Computed values

Calculations on Y on Hf's site in HfB2 (P6/mmm) (rich limits set by the pure elements or spontaneous vacancies, ignoring other compounds) with optB86b-vdW on r2SCAN geometries (remark: not checked against measurements; may not be converged with the cell's size) yield an Y impurity formation energy in the Hf-rich limit, referenced to bulk Y of 1.12 eV and an Y impurity formation energy in the B-rich limit, referenced to bulk Y of -2.01 eV.

Calculations on Zn2SnO4 (P4122) with Ce replacing 12.5% of the Zn atoms, i.e. 3.1×10²¹ Ce atoms per cm³ (r2SCAN cell dimensions of the dopant-free crystal, periodic neutral dopants on 4-coordinate sites with O ligands, spin-orbit effects excluded) with HSE06 on r2SCAN geometries (remark: not checked against measurements) yield a host-core-aligned shift of the valence band maximum (VBM) with doping of -0.117 eV, an unfolded spectral weight of the valence band maximum of 81 %, a fraction of the valence band edge state on cerium of 0.6 %, a shift of the conduction band minimum on doping, referenced to the host atomic cores of -0.205 eV, a Bloch character retained by the conduction band edge of 86 % and an atom-projected weight of Ce at the conduction band edge E_C of 2.0 %.

With G0W0@ωB97X-D3(BJ)//ωB97X-D3(BJ), we obtain for gaseous YCp2(SiH3) (name: bis(cyclopentadienyl)(silyl)yttrium) (remark: not checked against measurements) an ionisation energy of occupied level 7, counted from the highest, degenerate levels grouped of 13.7 eV, an ionisation energy of occupied level 8, counted from the highest, degenerate levels grouped of 13.9 eV, an ionisation energy of occupied level 9, counted from the highest, degenerate levels grouped of 16.0 eV, an ionisation energy of occupied level 10, counted from the highest, degenerate levels grouped of 17.7 eV, an ionisation energy of occupied level 11, counted from the highest, degenerate levels grouped of 18.2 eV and an ionisation energy of occupied level 12, counted from the highest, degenerate levels grouped of 22.7 eV.

Calculations on a complex of a substitutional C impurity at the O site and a substitutional Si impurity at the Hf site in baddeleyite-type HfO2 (charge -1, spin 1/2, on the O site with 4 Hf at a mean 2.20 Å, about C1 symmetry, nucleus: Hf with 6 O at 2.03 to 2.26 Å and 1 C at 2.38 Å, 2.38 Å from the atom with the most spin) with hybrid DFT (HSE06) (remark: this charge is never the stable one; the isotropic part lacks core polarization) yield a smallest-magnitude principal value of the ¹⁷⁷Hf hyperfine tensor of 75.2 MHz, an intermediate-magnitude principal value of the ¹⁷⁷Hf hyperfine tensor of 76.4 MHz and a principal component of A(¹⁷⁷Hf) with the largest absolute value of 106 MHz.

With ωB97M-V/SMD//B3LYP-D4 with no outer waters, we obtain for the aqueous [Ga(C10H13N2O8)(H2O)] complex (octahedral, singlet, ligand bound by 2 amine N and 3 carboxyl O, protonated at carboxyl O; ligand, in any protonation state: ethylenediaminetetraacetate) an energy of the highest occupied molecular orbital of -10.131 eV, an orbital energy of the possibly diffuse LUMO of 0.708 eV, a solvation free energy (continuum model) of -237.4 kJ/mol and an electric dipole moment of 17.71 D.

With r2SCAN ΔSCF on r2SCAN+rVV10 geometries, we obtain for an N atom (in C8H21N2Si; bonded to 2 C and Si) of reacted SiH2(NEt2)2 (split into C8H21N2Si (on Cu and O) and H (on Cu)) on bare Cu2O(111) (coverage 0.81 per nm²) (remark: its lab check passed, but had no case like this; another termination may be more stable; the surface is metastable, as it has a lower form; includes a rearrangement of the slab; other products may be lower) a BE(N 1s) relative to E_vac of the surface prior to adsorption (single-line experimental calibration) of 403.92 eV.

Calculations on the band of the bend of OH bonded to Si (the lower in wavenumber of 2 such; one mode per cell) at the reacting site before the step O-Ru(C5H5)* + H2O → O-Ru(OH)* + CpH (earlier: RuCp2 binds at O-H and loses Cp as CpH) on α-cristobalite SiO2(101) with 4.9 single silanols per nm² (1.6 nm² cell) with r2SCAN+rVV10 yield a relative weight of the specified vibration in the band of 48 %.

Calculations on Ti(CH3)Cl2* dissociation to Ti(CH3)Cl* and Cl* on C54-phase TiSi2(131) with mixed Si/Ti termination (indexed with a < b < c) with harmonic transition-state theory on RPBE//rev-vdW-DF2 yield a base-10 logarithm of the forward reaction rate constant in s⁻¹ at 200 °C of 2.4, a base-10 logarithm of the forward reaction rate constant in s⁻¹ at 300 °C of 4.1, a base-10 logarithm of the forward reaction rate constant in s⁻¹ at 400 °C of 5.3 and a log10 of the site-normalized backward rate constant in s⁻¹ at unit coverages, 300 °C of 3.2.